Calculated properties

At the LAK on r2SCAN geometries level, an O atom (bonded to 2 Ga and 2 Zn; 3.31 Å from the defect) at interstitial H (charge -1; as a hydroxyl; nearest metals Ga at 2.4 Å, Ga at 2.5 Å, Ga at 2.7 Å, In at 2.8 Å and Ga at 2.9 Å) in glassy InGaZnO4 (remark: such values missed their lab check; a learned potential made the glass; it may ionize in a larger cell; metals trap two of the electrons, and in HSE06 such forms are almost never as stable as charge +1; the sign means little, as η is near 1) shows a quadrupole coupling C_Q of ¹⁷O of -1.47 MHz.
At the HSE06 on r2SCAN geometries level, an O atom (bonded to 2 In, 1 Ga and 1 Zn at 1.87 to 2.46 Å) in amorphous In-Ga-Zn-O (In:Ga:Zn = 10:1:1) (pristine structure from quench run 1) (remark: such values missed their lab check; a learned potential made the glass) shows a quadrupole coupling C_Q of ¹⁷O of 3.72 MHz.